compound  system  method  result
transition state of the gas-phase reaction MoH2Cp2 + Si(NH2)3 → MoHCp2 + SiH(NH2)3  doublet path; second reactant: a molecular model of a K centre, which is a threefold Si with an unpaired electron; surface modeled: silicon nitride  ωB97X-D3(BJ)  length of the breaking Mo–H bond 1.95 Å; Mayer bond index of the breaking Mo···H bond 0.28; r(Si–H) for the bond being formed 1.54 Å; BO_Mayer(Si–H) of the forming bond 0.68
gas-phase reaction MoH2Cp2 + B(OH)(OSiH3)2 → MoH(OB(OSiH3)2)Cp2 + H2  second reactant: a molecular model of boron's hydroxyl; surface modeled: silica  ωB97X-D3(BJ)  Mo–H interatomic distance for the bond that reacts in the first reactant 1.67 Å; Mayer bond order (MBO) of the reactive Mo–H bond in the first reactant 0.84; q_Hirshfeld(Mo) in the first reactant 0.35 e; reacting H-O bond distance in reactant 2 0.96 Å; Mayer bond index for the H-O bond that reacts in the second reactant 0.91